DFT results

tetragonal Au3Ge4PdSr2 [P-4m2, #115]; r²SCAN; per-atom electron population of the occupied Pd(4d) states: 9.3; mean energy of the filled palladium 4d states measured from the Fermi level: -3.17 eV; per-atom electron population of the occupied Au(5d) states: 9.6; mean energy of the filled gold 5d states measured from the Fermi level: -5.27 eV; per-atom electron population of the occupied Ge(4s) states: 1.6; mean energy of the filled germanium 4s states measured from the Fermi level: -8.55 eV
triclinic C22H16Cl4CuS18 [P-1, #2]; r2SCAN+rVV10; per-atom electron population of the occupied Cu(3d) states: 9.4; DOS-weighted average of E − E_VBM over occupied Cu 3d states: -2.41 eV; per-atom electron population of the occupied C(2p) states: 3.1; per-atom electron population of the occupied H(1s) states: 0.6; DOS-weighted average of E − E_VBM over occupied H 1s states: -6.16 eV; per-atom electron population of the occupied S(3p) states: 3.9
tetragonal Ga2TaZn [P4/mmm, #123]; r²SCAN; per-atom electron population of the occupied Ga(4p) states: 2.4; mean energy of the filled gallium 4p states measured from the Fermi level: -4.88 eV
monoclinic PPbS4Tl [P21/m, #11]; r2SCAN+rVV10; per-atom electron population of the occupied Tl(6s) states: 1.9; DOS-weighted average of E − E_VBM over occupied Tl 6s states: -3.70 eV; per-atom electron population of the occupied Tl(6p) states: 0.9; per-atom electron population of the occupied Pb(6s) states: 2.0; DOS-weighted average of E − E_VBM over occupied Pb 6s states: -6.56 eV; per-atom electron population of the occupied Pb(6p) states: 1.4
orthorhombic BCuPt2 [Cmcm, #63]; r²SCAN; per-atom electron population of the occupied Pt(5d) states: 8.9; mean energy of the filled platinum 5d states measured from the Fermi level: -4.13 eV; per-atom electron population of the occupied Cu(3d) states: 9.7; mean energy of the filled copper 3d states measured from the Fermi level: -2.85 eV; per-atom electron population of the occupied B(2p) states: 2.5; mean energy of the filled boron 2p states measured from the Fermi level: -5.68 eV
BaGa2TiO6 [C2/c]; r²SCAN; per-atom electron population of the occupied Ti(3d) states: 2.1; DOS-weighted average of E − E_VBM over occupied Ti 3d states: -2.73 eV; per-atom electron population of the occupied O(2p) states: 5.0; DOS-weighted average of E − E_VBM over occupied O 2p states: -1.87 eV
orthorhombic C14H16CuN6S2 [Cmc21, #36]; r2SCAN+rVV10; per-atom electron population of the occupied H(1s) states: 0.7; DOS-weighted average of E − E_VBM over occupied H 1s states: -6.19 eV; per-atom electron population of the occupied S(3p) states: 4.3; DOS-weighted average of E − E_VBM over occupied S 3p states: -2.13 eV
RhSnF6 [P-1]; r²SCAN; per-atom electron population of the occupied Rh(4d) states: 7.4; DOS-weighted average of E − E_VBM over occupied Rh 4d states: -1.02 eV; per-atom electron population of the occupied Sn(5s) states: 0.5; DOS-weighted average of E − E_VBM over occupied Sn 5s states: -9.14 eV; per-atom electron population of the occupied Sn(5p) states: 0.6; DOS-weighted average of E − E_VBM over occupied Sn 5p states: -6.77 eV
Rb2GeOTeSe [C2/m]; r2SCAN+rVV10; per-atom electron population of the occupied Se(4p) states: 4.9; DOS-weighted average of E − E_VBM over occupied Se 4p states: -1.30 eV
tetragonal BaP2W2 [I4/mmm, #139]; r²SCAN; per-atom electron population of the occupied Ba(5p) states: 6.0; mean energy of the filled barium 5p states measured from the Fermi level: -14.32 eV; per-atom electron population of the occupied W(5d) states: 5.1; mean energy of the filled tungsten 5d states measured from the Fermi level: -3.29 eV; per-atom electron population of the occupied P(3p) states: 4.0; mean energy of the filled phosphorus 3p states measured from the Fermi level: -4.26 eV
orthorhombic AsRhSe [Pca21, #29]; r²SCAN; per-atom electron population of the occupied Se(4p) states: 4.3; DOS-weighted average of E − E_VBM over occupied Se 4p states: -3.61 eV
orthorhombic silica [C222, #21]; r²SCAN; per-atom electron population of the occupied Si(3p) states: 0.9; DOS-weighted average of E − E_VBM over occupied Si 3p states: -4.45 eV; per-atom electron population of the occupied O(2p) states: 5.2; DOS-weighted average of E − E_VBM over occupied O 2p states: -2.58 eV
orthorhombic Ga4Ni4Y3 [Immm, #71]; r²SCAN; per-atom electron population of the occupied Y(4d) states: 2.0; mean energy of the filled yttrium 4d states measured from the Fermi level: -2.36 eV; per-atom electron population of the occupied Ni(3d) states: 8.9; mean energy of the filled nickel 3d states measured from the Fermi level: -1.87 eV; per-atom electron population of the occupied Ga(4s) states: 1.2; mean energy of the filled gallium 4s states measured from the Fermi level: -6.71 eV
trigonal C3N3V8Zn2 [P-3m1, #164]; r²SCAN; per-atom electron population of the occupied N(2p) states: 4.2; mean energy of the filled nitrogen 2p states measured from the Fermi level: -6.14 eV
Cr4VTe8 [P-3m1]; r2SCAN+rVV10; per-atom electron population of the occupied Cr(3d) states: 4.9; mean energy of the filled chromium 3d states measured from the Fermi level: -2.09 eV; per-atom electron population of the occupied V(3d) states: 3.8; mean energy of the filled vanadium 3d states measured from the Fermi level: -1.49 eV; per-atom electron population of the occupied Te(5s) states: 1.8; mean energy of the filled tellurium 5s states measured from the Fermi level: -11.13 eV
tetragonal MnZr3 [P4/mmm, #123]; r²SCAN; per-atom electron population of the occupied Zr(4d) states: 3.2; mean energy of the filled zirconium 4d states measured from the Fermi level: -1.43 eV; per-atom electron population of the occupied Mn(3d) states: 5.5; mean energy of the filled manganese 3d states measured from the Fermi level: -2.78 eV
orthorhombic La3N3O2Si [Fmm2, #42]; r²SCAN; per-atom electron population of the occupied La(5d) states: 1.3; DOS-weighted average of E − E_VBM over occupied La 5d states: -3.12 eV; per-atom electron population of the occupied La(4f) states: 0.2; DOS-weighted average of E − E_VBM over occupied La 4f states: -2.27 eV; per-atom electron population of the occupied Si(3p) states: 1.0; DOS-weighted average of E − E_VBM over occupied Si 3p states: -4.20 eV
monoclinic AlPt2Sc2 [C2/c, #15]; r²SCAN; per-atom electron population of the occupied Sc(3d) states: 1.7; mean energy of the filled scandium 3d states measured from the Fermi level: -2.41 eV; per-atom electron population of the occupied Pt(5d) states: 9.0; mean energy of the filled platinum 5d states measured from the Fermi level: -4.12 eV; per-atom electron population of the occupied Al(3p) states: 2.6; mean energy of the filled aluminum 3p states measured from the Fermi level: -3.19 eV
hexagonal AlAuN2Zr4 [P-6m2, #187]; r²SCAN; per-atom electron population of the occupied N(2p) states: 4.0; mean energy of the filled nitrogen 2p states measured from the Fermi level: -5.16 eV
orthorhombic Cu5Ga2Pd [Pbam, #55]; r²SCAN; per-atom electron population of the occupied Ga(4p) states: 2.6; mean energy of the filled gallium 4p states measured from the Fermi level: -4.17 eV
tetragonal Ge3La2Pd4Sn [P-4m2, #115]; r²SCAN; per-atom electron population of the occupied La(5d) states: 2.0; mean energy of the filled lanthanum 5d states measured from the Fermi level: -2.41 eV; per-atom electron population of the occupied La(4f) states: 0.2; mean energy of the filled lanthanum 4f states measured from the Fermi level: -1.96 eV; per-atom electron population of the occupied Pd(4d) states: 9.2; mean energy of the filled palladium 4d states measured from the Fermi level: -3.53 eV
K3Sc3US8 [R-3m]; r2SCAN+rVV10; per-atom electron population of the occupied S(3p) states: 4.8; DOS-weighted average of E − E_VBM over occupied S 3p states: -2.94 eV
orthorhombic NiPdTe3 [Cmc21, #36]; r²SCAN; per-atom electron population of the occupied Ni(3d) states: 8.8; mean energy of the filled nickel 3d states measured from the Fermi level: -2.31 eV; per-atom electron population of the occupied Pd(4d) states: 9.2; mean energy of the filled palladium 4d states measured from the Fermi level: -3.39 eV; per-atom electron population of the occupied Te(5s) states: 1.9; mean energy of the filled tellurium 5s states measured from the Fermi level: -12.00 eV
monoclinic C5H5N6NaO [P21/c, #14]; r2SCAN+rVV10; per-atom electron population of the occupied C(2p) states: 2.6; DOS-weighted average of E − E_VBM over occupied C 2p states: -5.12 eV; per-atom electron population of the occupied O(2p) states: 5.1; DOS-weighted average of E − E_VBM over occupied O 2p states: -3.23 eV; per-atom electron population of the occupied N(2p) states: 3.5; DOS-weighted average of E − E_VBM over occupied N 2p states: -3.40 eV
tetragonal Au2SrZn9 [I41/amd, #141]; r²SCAN; per-atom electron population of the occupied Au(5d) states: 9.8; mean energy of the filled gold 5d states measured from the Fermi level: -5.23 eV; per-atom electron population of the occupied Zn(3d) states: 10; mean energy of the filled zinc 3d states measured from the Fermi level: -7.54 eV
orthorhombic BaCo2Ga3 [Cmcm, #63]; r²SCAN; per-atom electron population of the occupied Ga(4p) states: 2.5; mean energy of the filled gallium 4p states measured from the Fermi level: -3.18 eV
triclinic F6K2Sr [P-1, #2]; r²SCAN; per-atom electron population of the occupied K(3p) states: 6.0; DOS-weighted average of E − E_VBM over occupied K 3p states: -9.44 eV; per-atom electron population of the occupied F(2p) states: 5.5; DOS-weighted average of E − E_VBM over occupied F 2p states: -1.10 eV
tetragonal CoMoV2 [P4/mmm, #123]; r²SCAN; per-atom electron population of the occupied V(3d) states: 3.9; mean energy of the filled vanadium 3d states measured from the Fermi level: -2.02 eV; per-atom electron population of the occupied Mo(4d) states: 5.5; mean energy of the filled molybdenum 4d states measured from the Fermi level: -2.53 eV; per-atom electron population of the occupied Co(3d) states: 7.7; mean energy of the filled cobalt 3d states measured from the Fermi level: -2.54 eV
tetragonal F8Na2PuSr [I-4m2, #119]; r2SCAN+U; per-atom electron population of the occupied Pu(6d) states: 1.1; DOS-weighted average of E − E_VBM over occupied Pu 6d states: -3.56 eV; per-atom electron population of the occupied Pu(5f) states: 4.6; DOS-weighted average of E − E_VBM over occupied Pu 5f states: -1.08 eV; per-atom electron population of the occupied F(2p) states: 5.6; DOS-weighted average of E − E_VBM over occupied F 2p states: -2.52 eV
hexagonal Mg6YZr [P-6m2, #187]; r²SCAN; per-atom electron population of the occupied Y(4d) states: 3.0; mean energy of the filled yttrium 4d states measured from the Fermi level: -1.16 eV; per-atom electron population of the occupied Zr(4d) states: 3.9; mean energy of the filled zirconium 4d states measured from the Fermi level: -0.99 eV
rhombohedral O12Ra3SrW2Zn2 [R3m, #160]; r²SCAN; per-atom electron population of the occupied Zn(3d) states: 10; DOS-weighted average of E − E_VBM over occupied Zn 3d states: -4.38 eV; per-atom electron population of the occupied W(5d) states: 3.1; DOS-weighted average of E − E_VBM over occupied W 5d states: -3.89 eV; per-atom electron population of the occupied O(2p) states: 5.1; DOS-weighted average of E − E_VBM over occupied O 2p states: -1.95 eV
tetragonal Ba2CuF6 [I4/mmm, #139]; r²SCAN; per-atom electron population of the occupied Ba(5p) states: 5.9; DOS-weighted average of E − E_VBM over occupied Ba 5p states: -11.41 eV; per-atom electron population of the occupied Cu(3d) states: 9.1; DOS-weighted average of E − E_VBM over occupied Cu 3d states: -2.61 eV; per-atom electron population of the occupied F(2p) states: 5.8; DOS-weighted average of E − E_VBM over occupied F 2p states: -4.23 eV